First-principles data

A (1 1 0) slab of Hf1 In3 Sc2 (P4/mmm, No. 123) (4.5 Å thick layer) was studied in PBEsol, where its surface energy γ equals 1.23 J m⁻². Within r2SCAN+SOC, a (1 0 0) slab of Ag2 Al1 Ba1 Se4 (I222, No. 23) (10.4 Å thick layer) (remark: doubtful: it includes the strain energy of another functional's geometry) is found to have a surface energy γ of 0.38 J m⁻². Within r2SCAN, the (11-20) surface of LaPtSbO6 (P312) (7.9 Å film) is found to have a surface energy γ of 1.59 J m⁻². Within PBEsol, a (1 1 0) slab of Hf1 Ir2 Sc1 (P4/mmm, No. 123) (6.6 Å thick layer) is found to have a surface energy γ of 2.02 J m⁻².